Simulation summary

DFT-LDA predicts that rhombohedral intermetallic TiMg [R-3m] has a formation energy of 0.20 eV per atom.
r2SCAN meta-GGA gives orthorhombic lead titanium tin oxide Pb2TiSnO6 [Pmm2] (+1.5% biaxial strain in the (100) plane, other dimensions held) a calculated band gap of 2.16 eV.
GGA-PBE predicts that rhombohedral barium gallium tin oxide BaGa2SnO6 [R32] (remark: doubtful: it includes the strain energy of another functional's geometry) has a formation energy of -1.69 eV per atom.
PET-OMat-S (machine-learned potential) gives monoclinic tantalum tungsten niobium carbide Ta2W3NbC6 [Cm] a formation energy of -0.21 eV per atom.